First-principles data

At the r2SCAN meta-GGA level, C1 N1 Na1 O1 [R-3] (using the AgNCO cell parameters) (remark: doubtful: two programs disagree under PBEsol) shows a mean Na-site bond distance (CN = 2) of 2.326 Å.
According to HSE06+D3, sodium metaborate [C2/c] has a mean Na-site bond distance (CN = 2) of 2.267 Å.